Calculated properties

Formula  Case  Method  Remark  log10 of the forward turnover frequency in s⁻¹ at 250 °C, neglecting the reverse reaction
bare W(110) surface  reaction ZrCl4 → ZrCl3* + Cl* at a full inhibitor layer of butanethiol (bound by BuSH → C4H9* + S* + ½ H2; 2.7 per nm²), less one molecule per cell,, 10 Pa gas pressure, 1.48 nm² cell  transition-state theory on rev-vdW-DF2//r2SCAN+rVV10  not checked against measurements; no saddle was found; the products lie above the transition state; with estimated vibrations  4.2
amorphous MoO3 with 4.1 OH per nm² (a model of molybdenum's native oxide)  reaction Ru(EtCp)(NC4H4) → RuC11H13N(H)* (in which the surface's O-H bond parts, with what it took from the surface in brackets; Ru(EtCp)(NC4H4) = (ethylcyclopentadienyl)(pyrrolyl)ruthenium), 1.46 nm² cell, gas at 10 Pa  transition-state theory on HSE06-D3(BJ)//r2SCAN+rVV10  r2SCAN+rVV10 missed its lab check on sticking probabilities; a higher saddle may lie on the way; its electronic state is in doubt; no saddle was found; one patch of a glass that a learned potential made  4.2